When Hg2STe (space group R3m) is calculated with AM05, the density of states within about 0.2 eV of the Fermi level is 0.046 states/eV per atom. We ran r²SCAN on CrGeTe3 (space group R-3) (remark: doubtful: the gap is so narrow that the bands may be inverted) and found that its hole mass (harmonic mean over directions) is 0.430 m_e. When a Sn atom occupying a Nb lattice site (site 1 of 2) in LiNaNb2O6 (space group R3) (site fraction 1/8) is calculated with WC, the calculated widest gap near the Fermi level is 3.093 eV and the calculated gap between filled and empty levels is 0.000 eV. We ran PET-MAD-S 1.6 (machine-learned potential) on Cd3Mg3S4Se8Zn6 (space group Cm) and found that its bulk modulus is 57 GPa. We ran LDA on scheelite-type zirconium germanate (001) (film thickness 10.5 Å) (remark: doubtful: it includes the strain energy of another functional's geometry) and found that its surface energy is 1.37 J/m2. We ran r²SCAN on a sheet of Sb2S3 and found that its electron affinity is 4.25 eV. When Pb substituting for Sb in rhombohedral Sb (space group R-3m) (under -1% of biaxial strain in the (0001) plane, 6.25% Pb) is calculated with GGA-PBEsol, the density of states within about 0.4 eV of the Fermi level is 0.280 states/eV per atom. We ran GGA-PBEsol on Cs2O7Pb2Sn2 (space group P-3) and found that its mean electron effective mass is 1.02 m_e. We ran GGA-PBE on wurtzite zinc(II) selenide (11-20) (film thickness 11.9 Å) and found that its electron affinity is 3.75 eV. As measured, ZnSe (F-43m) has an electron affinity of 3.9 eV. We ran SevenNet-0 (machine-learned potential) on a neutral H interstitial in Al2Ir (space group P4/mmm) (24-atom cell, Ir-rich) and found that its formation energy is 0.15 eV. We ran BLYP on K2ZnTe2 (space group Ibam) (remark: doubtful: it includes the strain energy of another functional's geometry) and found that its formation energy is -0.97 eV/atom. We ran MACE-MPA-0 (machine-learned potential) on CoTe2Zn (space group R3m) and found that its shear modulus (Hill average) is 17.04 GPa, its Young's modulus (Hill average) is 44.94 GPa, its elastic constant C11 is 67.40 GPa, its elastic constant C12 is 32.02 GPa, its elastic constant C13 is 23.73 GPa and its elastic constant C33 is 78.45 GPa. When a neutral Se vacancy (next to 1 Ta and 2 W) in a sheet of Se4TaW (supercell of 36 atoms) is calculated with GGA-PBE, the density of states within about 0.4 eV of the Fermi level is 0.467 states/eV per atom. We ran GGA-PBEsol on HfSi4Ti (110) (space group F222) (film thickness 8.4 Å) and found that its mean distance to the nearest neighbour is 2.530 Å, its distance between the film's outermost nuclei is 7.554 Å and its shortest distance between two atoms is 2.465 Å. We ran PBE+D3(BJ) on Mo3SSe5 (space group Cm) and found that its formation energy is -0.73 eV/atom. When PtSe4Zr (space group P2/m) is calculated with PBE+D3(BJ), the formation energy is -0.76 eV/atom. When C3Si (11-20) (space group R3m) (film thickness 5.7 Å) is calculated with PBE0@PBE, the calculated smallest direct gap is 1.917 eV. When the (010) surface of VW2N3 (space group Amm2) (8.5 Å film) is calculated with GGA-PBE, the work function is 4.41 eV. We ran r²SCAN on a 2D form of GaInSeTe (space group R3m) (N = 3 layers) (remark: doubtful) and found that its electron affinity is 4.83 eV. When an O atom occupying a N lattice site in In2NP (space group P3m1) (site fraction 1/9) is calculated with PBE+D3(BJ), the calculated gap between filled and empty levels is 0.000 eV. We ran HSE06@PBE on the (100) surface of HfO2 (space group Pca21) (5.2 Å film) and found that its calculated band gap is 5.85 eV. Experimentally, bulk HfO2 (phase not stated) has a band gap of 5.8 eV. When FeMnNi (space group I4mm) is calculated with PET-OMat-S (machine-learned potential) (remark: not the ground state), the lowest optical phonon at the zone centre (negative if imaginary) is 159.6 cm⁻¹. We ran GGA-PBEsol on Sb substituting for Se (next to 2 Ta and 1 Zr) in a sheet of HfZrTaSe6 (1 in 18) and found that its density of states within about 0.4 eV of the Fermi level is 0.310 states/eV per atom. We ran GGA-PBE on NiPt (11-20) (space group R-3m) (film thickness 9.5 Å) and found that its work function is 4.85 eV. We ran r²SCAN on AsFeMn (space group P-62m) and found that its net magnetic moment is 1.60 μB/atom. We ran PBE+D4 on the (001) surface of lautite (CuAsS) (space group Pnma) (5.4 Å film) and found that its work function is 4.65 eV. We ran GGA-PBE on CoFe (010) (space group Cmmm) (film thickness 8.1 Å) (remark: doubtful) and found that its density of states within about 0.2 eV of the Fermi level is 0.966 states/eV per atom. We ran r2SCAN+D3(BJ)-ATM on NbSe2 (niobium diselenide) (space group P6_3/mmc) and found that its density of states within about 0.2 eV of the Fermi level is 0.891 states/eV per atom. We ran GGA-PBE on a (110)-oriented surface of FeAl (iron monoaluminide) (space group Pm-3m) (film thickness 8.0 Å) and found that its work function is 4.38 eV. When S2Se6TaW2Zr (space group Pm) is calculated with PBE+D3(BJ), the volume is 20.6 Å³/atom. We ran MACE-MPA-0 (machine-learned potential) on a (110)-oriented surface of Ta2O5 (tantalum(V) oxide) (space group Cmmm) (film thickness 14.9 Å) and found that its surface energy is 0.59 J/m2. When a Sb atom occupying a Sn lattice site in HfO6SnSr2 (space group I4/m) (site fraction 1/4) is calculated with GGA-PBE (remark: doubtful), the substitution energy is 1.82 eV.